Calculations on the reaction O-H* + Hf(NMe2)4 → O-Hf(NMe2)3* + HNMe2 (Hf(NMe2)4 = tetrakis(dimethylamido)hafnium) at a full inhibitor layer of trimethoxy(phenyl)silane (bound by SiPh(OMe)3 + H* → SiC8H11O2* + CH4O; 2.1 per nm²), less one molecule per cell, on a-SiO2 with an OH site density of 4.1 sites/nm² (1.45 nm² of surface per supercell) with rev-vdW-DF2//r²SCAN+rVV10 (remark: not checked against measurements; a higher saddle may lie on the way; an unconfirmed saddle; one patch of a glass that a learned potential made; the reference layer relaxed to a lower form; the slab has a lower form) yield a ΔE‡ relative to the separated reactants of -0.65 eV and a transition-state energy relative to the adsorbed state of 0.28 eV.

With r²SCAN+rVV10, we obtain for the reaction Si-C + HBr → Si-Br + H-C of one molecule with one Si-C bond in amorphous SiBCN with 8% H (modelled as Si28B24N54C8H10) (at one 1.93 Å bond picked for a low transition state, with the attacked Si bonded to 3 N and 1 C, and the leaving C to 2 B and 2 Si at angles of 95°, 112° and 129° to the bond) (remark: barely checked against measurements; the glass is a bond-switching model; this glass's gap and easiest reactions may be those of defects; probably about 0.2 eV too low, to judge by coupled cluster on molecules) an energy of the transition state with respect to the separated reactants (free molecule and glass) of 1.04 eV and an E_act with respect to the molecule's most favorable state next to the bond of 1.60 eV.